| Formula | Symmetry | Method | Shear modulus G [GPa] | Young's modulus of elasticity [GPa] |
|---|---|---|---|---|
| TaMo2C3 | P6_3/mmc | PBEsol | 237 | 582 |